First-principles data

crystal & symmetry & system & functional & remark & result \\
\hline
hexagonal zinc telluride & P6$_3$mc & native Te interstitial, in the growth that favours it most & r2SCAN+rVV10 with HSE06 band edges & - & formation energy with Fermi level at valence band top (charge +2) 2.39 eV; formation energy with Fermi level at valence band top (charge +1) 2.25 eV; formation energy with Fermi level at valence band top (charge 0) 2.60 eV; formation energy with Fermi level at valence band top (charge -1) 4.89 eV; formation energy with Fermi level at valence band top (charge -2) 6.85 eV \\
lanthanum oxyselenide & P$\bar{3}$m1 & Se-on-O antisite defect, in the growth that favours it most & r2SCAN with HSE06 band edges & - & formation energy with Fermi level at valence band top (charge +1) 1.36 eV; formation energy with Fermi level at valence band top (charge 0) 1.86 eV; formation energy with Fermi level at valence band top (charge -1) 4.91 eV \\
calcium indate & Fd$\bar{3}$m & In-on-Ca antisite defect, in the growth that favours it most & r2SCAN with HSE06 band edges & further charges may be stable & formation energy with Fermi level at valence band top (charge +1) -3.03 eV \\
mercury phosphide (HgP$_2$) & P4$_3$2$_1$2 & Ge on the P site, site 8b at 0.19 0.71 0.43, in the growth that favours it most & r2SCAN with HSE06 band edges & - & formation energy with Fermi level at valence band top (charge 0) 1.03 eV; formation energy with Fermi level at valence band top (charge -1) 1.47 eV \\
LaSb$_3$O$_9$ & Cmcm & O vacancy, site 16h at 0.2 0.11 0.1, in the growth that favours it most & r2SCAN with HSE06 band edges & further charges may be stable & formation energy with Fermi level at valence band top (charge +2) -2.26 eV; formation energy with Fermi level at valence band top (charge +1) 0.06 eV; formation energy with Fermi level at valence band top (charge 0) 2.31 eV \\
BaLu2O4 & Pnma & Lu on Ba's site, in the growth that favours it most & r2SCAN with HSE06 band edges & further charges may be stable & formation energy with Fermi level at valence band top (charge +1) -2.44 eV \\
Zn2Ge2AsP3 & C2 & Al on Ge's site, in the growth that favours it most & r2SCAN with HSE06 band edges & - & formation energy with Fermi level at valence band top (charge 0) 0.69 eV; formation energy with Fermi level at valence band top (charge -1) 0.72 eV \\
cubic yttrium oxide & - & Sb on the Y site, site 8a at 0 0 0, in the growth that favours it most & r2SCAN with HSE06 band edges & - & formation energy with Fermi level at valence band top (charge +2) -4.85 eV; formation energy with Fermi level at valence band top (charge +1) -1.30 eV; formation energy with Fermi level at valence band top (charge 0) 1.49 eV; formation energy with Fermi level at valence band top (charge -1) 6.28 eV; formation energy with Fermi level at valence band top (charge -2) 10.67 eV \\
silicon diselenide & P2$_1$/c & Br on the Se site, site 4e at 0.28 0.03 0.62, in the growth that favours it most & r2SCAN+rVV10 with HSE06 band edges & - & formation energy with Fermi level at valence band top (charge +1) -0.36 eV; formation energy with Fermi level at valence band top (charge 0) 1.83 eV; formation energy with Fermi level at valence band top (charge -1) 3.36 eV \\
Sc4In2O9 & P-3c1 & Mg on Sc's site, site 4d at 1/3 2/3 0.31, in the growth that favours it most & r2SCAN with HSE06 band edges & further charges may be stable & formation energy with Fermi level at valence band top (charge +1) 2.53 eV; formation energy with Fermi level at valence band top (charge 0) 1.70 eV; formation energy with Fermi level at valence band top (charge -1) 2.63 eV \\
Sr2ZnMoO6 & I4/m & F on O's site, site 8h at 0.22 0.3 0, in the growth that favours it most & r2SCAN with HSE06 band edges & further charges may be stable & formation energy with Fermi level at valence band top (charge +1) -2.47 eV; formation energy with Fermi level at valence band top (charge 0) 0.57 eV \\
olivine-type magnesium thioaluminate & - & Al-on-S antisite defect, site 4c at 0.07 0.25 0.77, in the growth that favours it most & r2SCAN with HSE06 band edges & further charges may be stable & formation energy with Fermi level at valence band top (charge -3) 14.61 eV \\